Calculated properties

r2SCAN gives PtCrHfO6 (P42nm, tetragonal) a single-crystal elastic constant C11 of 293 GPa, a single-crystal elastic constant C12 of 223 GPa, a single-crystal elastic constant C13 of 182 GPa, a single-crystal elastic constant C33 of 429 GPa, a single-crystal elastic constant C44 of 91.9 GPa and a single-crystal elastic constant C66 of 225 GPa.

r2SCAN predicts that MgZr5In3 (P63/mcm, hexagonal) has a single-crystal elastic constant C11 of 180 GPa, a single-crystal elastic constant C12 of 79.3 GPa, a single-crystal elastic constant C13 of 36.7 GPa, a single-crystal elastic constant C33 of 206 GPa and a single-crystal elastic constant C44 of 45.4 GPa.

r²SCAN+rVV10 predicts that chlorine (Cmce, orthorhombic) has a single-crystal elastic constant C11 of 19.4 GPa, a single-crystal elastic constant C12 of 7.1 GPa, a single-crystal elastic constant C13 of 1.2 GPa, a single-crystal elastic constant C22 of 16.2 GPa, a single-crystal elastic constant C23 of 15.8 GPa and a single-crystal elastic constant C33 of 30.4 GPa.

r²SCAN+U predicts that MgFe2(PO4)2(OH)2·8H2O (P-1) has a single-crystal elastic constant C11 of 129 GPa, a single-crystal elastic constant C12 of 29.9 GPa, a single-crystal elastic constant C13 of 41.1 GPa, a single-crystal elastic constant C22 of 104 GPa, a single-crystal elastic constant C23 of 20.2 GPa and a single-crystal elastic constant C33 of 91.7 GPa.

r2SCAN gives Mg6Ir (Cmcm, orthorhombic) a single-crystal elastic constant C44 of 38.9 GPa, a single-crystal elastic constant C55 of 24.8 GPa and a single-crystal elastic constant C66 of 31.4 GPa.

r2SCAN predicts that Mg2MnB6 (Pbam, orthorhombic) has a single-crystal elastic constant C44 of 110 GPa, a single-crystal elastic constant C55 of 124 GPa and a single-crystal elastic constant C66 of 211 GPa.

r2SCAN predicts that Ni2IrPdSi2 (P4mm, tetragonal) has a single-crystal elastic constant C11 of 282 GPa, a single-crystal elastic constant C12 of 217 GPa, a single-crystal elastic constant C13 of 183 GPa, a single-crystal elastic constant C33 of 398 GPa, a single-crystal elastic constant C44 of 90.3 GPa and a single-crystal elastic constant C66 of 124 GPa.

r2SCAN gives Lu2Cu2O5 (Pna21) a single-crystal elastic constant C44 of 54.6 GPa, a single-crystal elastic constant C55 of 78.1 GPa and a single-crystal elastic constant C66 of 36.4 GPa.

r²SCAN+U gives SrMn2(PO4)2 (P-1, triclinic) a single-crystal elastic constant C45 of -5.7 GPa, a single-crystal elastic constant C46 of -3.7 GPa and a single-crystal elastic constant C56 of 2.5 GPa.

r2SCAN gives Sr3Ga3Ge2NbO14 (P321, trigonal) a single-crystal elastic constant C11 of 149 GPa, a single-crystal elastic constant C12 of 67.0 GPa, a single-crystal elastic constant C13 of 72.5 GPa, a single-crystal elastic constant C33 of 195 GPa, a single-crystal elastic constant C44 of 51.3 GPa and a single-crystal elastic constant C14 of -5.9 GPa.

r²SCAN+rVV10 predicts that Cs2Hg3Ge2S8 (P-1) has a single-crystal elastic constant C45 of -0.6 GPa, a single-crystal elastic constant C46 of 0.6 GPa and a single-crystal elastic constant C56 of -0.1 GPa.

r2SCAN gives La3Au4In7 (C2/m, monoclinic) a single-crystal elastic constant C44 of 42.4 GPa, a single-crystal elastic constant C55 of 29.2 GPa, a single-crystal elastic constant C66 of 32.8 GPa, a single-crystal elastic constant C15 of 2.4 GPa, a single-crystal elastic constant C25 of -9.1 GPa and a single-crystal elastic constant C35 of 4.1 GPa.

r²SCAN+U gives Ba3FeRhO6 (R-3c, rhombohedral) a single-crystal elastic constant C11 of 196 GPa, a single-crystal elastic constant C12 of 89.5 GPa, a single-crystal elastic constant C13 of 61.1 GPa, a single-crystal elastic constant C33 of 237 GPa, a single-crystal elastic constant C44 of 41.1 GPa and a single-crystal elastic constant C14 of 6.2 GPa.

r2SCAN gives SrMoO3(SeO3) (P-1, triclinic) a single-crystal elastic constant C45 of 1.4 GPa, a single-crystal elastic constant C46 of 5.9 GPa and a single-crystal elastic constant C56 of 3.7 GPa.

r²SCAN+U predicts that MgCoMnO4 (P2/m, monoclinic) has a single-crystal elastic constant C46 of -13.9 GPa.

r2SCAN predicts that La3Ir4Ga2 (C2/m, monoclinic) has a single-crystal elastic constant C46 of 2.0 GPa.